First-principles data

According to r2SCAN+rVV10, lead metagermanate (R-3) has a ΔEf of -1.69 eV atom⁻¹. According to r2SCAN+rVV10, Ag3Sn2Ge3P6 (I-43m) has a ΔEf of -0.07 eV atom⁻¹. According to DFT-r2SCAN, CaNi5O10 (C2/m) has a ΔEf of -1.27 eV atom⁻¹. At the r2SCAN+U level, zircon-type praseodymium orthovanadate shows a ΔEf of -3.16 eV atom⁻¹. According to DFT-r2SCAN, LaMg2NbN4 (P3121) has a ΔEf of -1.27 eV atom⁻¹. At the DFT-r2SCAN level, Sc5Si2S3 (C2/m) shows a ΔEf of -1.60 eV atom⁻¹. According to DFT-HSE06, HgZnS2 (R3m) has a ΔEf of -0.58 eV atom⁻¹. According to DFT-r2SCAN, BeZn8As6 (Pmma) has a ΔEf of -0.20 eV atom⁻¹. According to DFT-PBEsol, CaIrSi2P (I4mm) has a ΔEf of -0.79 eV atom⁻¹. At the r2SCAN+rVV10 level, GeTe2O8 (Cc) shows a ΔEf of -1.21 eV atom⁻¹. At the rev-vdW-DF2 level, Sr2SnAsF3 (P3m1) shows a ΔEf of -2.78 eV atom⁻¹. At the DFT-r2SCAN level, Al2WCN2 (R3m) shows a ΔEf of -0.92 eV atom⁻¹. According to DFT-HSE06, ZnGaAlSiN4 (I-4) has a ΔEf of -0.94 eV atom⁻¹. At the DFT-r2SCAN level, KSr3Ta4O12 (P4/mmm) shows a ΔEf of -3.11 eV atom⁻¹. According to DFT-HSE06, Ti3Po2O10 (P-1) has a ΔEf of -2.25 eV atom⁻¹. At the DFT-r2SCAN level, La4Nb4W5O27 (P-3c1) shows a ΔEf of -2.84 eV atom⁻¹. At the DFT-r2SCAN level, DyMg2Rh3 (P-3m1) shows a ΔEf of -0.67 eV atom⁻¹. At the DFT-HSE06 level, titanium dioxide-OI (Pbca) shows a ΔEf of -3.12 eV atom⁻¹. In the lab, it shows a formation enthalpy of -941.8 kJ/mol, or -3.254 eV/atom (brookite, 298 K). At the r2SCAN+rVV10 level, Cu2ZnGe5P8 (I-4m2) shows a ΔEf of -0.15 eV atom⁻¹. According to r2SCAN+U+rVV10, NiH10As4O16 (P-1) has a ΔEf of -1.23 eV atom⁻¹. According to DFT-r2SCAN, Li21Cr6Mn2Si16H2F17 (I4/mmm) has a ΔEf of -1.79 eV atom⁻¹. At the DFT-r2SCAN level, BaInP (Pnma) shows a ΔEf of -0.83 eV atom⁻¹. At the r2SCAN+rVV10 level, YNbO3 (P2_1) (non-spin-polarized) shows a ΔEf of -3.38 eV atom⁻¹. At the DFT-PBEsol level, Ni2ZnIn (Fm-3m) shows a ΔEf of -0.17 eV atom⁻¹.